Simulation summary

compound, symmetry, functional, volume [Å^3/atom]
Fr2NaLuCl6, Fm-3m, r2SCAN+rVV10, 30